First-principles data

cubic Cu [Fm-3m], kink in a close-packed, triangular-microfaceted step of type B bounding the (111) terrace, stepped and kinked (13 15 7) surface, not reconstructed, inter-kink distance = 8.8 Å, terrace width = 7.3 Å, at the Cu site coordinated by 8 atoms within 3.03 Å; PBEsol; outward displacement from the bulk site (normal to the vicinal surface) -0.08 Å; mean change in its bond lengths from the bulk -1.1 %; centre of its occupied d states (relative to the Fermi level) -2.51 eV
amorphous In2O3, O atom (bonded to 3 In at 2.07 to 2.17 Å), undefected host, quenched structure no. 1; r2SCAN with semicore states (remark: such values missed their lab check; a learned potential made the glass); quadrupole coupling C_Q of ¹⁷O 5.90 MHz
aqueous Si(SiH3)2(OH)-H, before any attack on the bond shown by the dash; ωB97M-V/SMD//B3LYP-D4; Si-H Wiberg bond order (bond to the leaving group) 0.93; intrinsic atomic orbital charge on the central Si 0.70 e; intrinsic atomic orbital charge on the leaving H -0.14 e; HOMO energy -9.280 eV; LUMO energy (may be a diffuse state) 0.769 eV
4H-SiC [P63mc], Co on C's site, 4H polytype, quasi-cubic (k) C site, charge -1, Co relaxed off the site, like an interstitial beside a vacancy, no free-carrier scattering, 1e20 defects/cm³, averaged over directions; r2SCAN + T-matrix and Boltzmann transport (remark: this method missed its lab check on dopants that give free carriers; the defect's scattering is probably a little low); reduction of the lattice thermal conductivity at 300 K 66 %; added thermal resistivity at 300 K 4.5 m K/kW
gas-phase reaction SnH3Et → SnH2 + C2H6; CCSD(T)//PBE0-D3(BJ) (remark: not checked against measurements); activation enthalpy at 298 K (one step) 213.7 kJ/mol
alpha-quartz SiO2 [P3221], interstitial Au, net spin 0 μB at charge +1 and 1 μB at charge 0; HISS + one-dimensional multiphonon theory with HSE06 coupling (remark: one charge is never the lowest (negative U); from an extrapolated curve; near or past the s-wave limit, so it only shows fast capture; such values missed their lab check badly, and real capture can be far faster); direct multiphonon capture cross-section at 300 K (electron capture at charge +1) 2.2e-13 cm²
C [Fd-3m], F on C's site, charge -1, spin 1, about C3v symmetry, nucleus: C with 4 C at 1.54 to 1.56 Å, 2.56 Å from the atom with the most spin, mean of 6 alike; DD-PBE0 on HSE06 geometries; isotropic ¹³C hyperfine coupling a 4.24 MHz; axial ¹³C hyperfine coupling b (A∥ = a + 2b) 0.64 MHz; net spin on the atom (in its Voronoi cell) 0.006 electrons
amorphous TaC with one Ta atom replaced by Zn, unweighted average over sites; r²SCAN (remark: not checked against measurements; a learned potential made the glass; some hops differ from the host atom's; only 1 site gave a value; sites were chosen for an easy hop of the host's atom); binding energy to a neighbouring Ta vacancy (positive if they attract) 0.47 eV